Simulation summary

Experiment gives CuGaSe2 (I-42d) an electron affinity of 4 eV. According to HSE06 hybrid DFT, a (110) slab of chalcopyrite CGSe in I-42d, tetragonal (thickness t = 6.0 Å) has an E_vac − E_CBM of 4.41 eV. In the lab, InSe (phase not stated) shows a band gap of 1.26 eV. At the DFT-LDA level, InSe (indium(II) selenide) in Pnnm, orthorhombic shows a calculated electronic band gap of 0.19 eV. At the revPBE+D3(BJ) level, a (0001) slab of K3P (tripotassium phosphide) in P6_3/mmc, hexagonal (thickness t = 15.2 Å) shows an E_vac − E_CBM of 1.61 eV. As measured, undoped HfO2 (phase not stated) has a band gap of 5.6 eV. At the WC level, a zirconium-for-hafnium substitution (ZrHf) in tetragonal hafnium(IV) oxide (on 1 of 8 sublattice sites) shows a calculated maximum bandgap in the neighbourhood of the Fermi energy of 4.400 eV and a calculated energy separation between the highest filled and lowest empty states of 4.400 eV.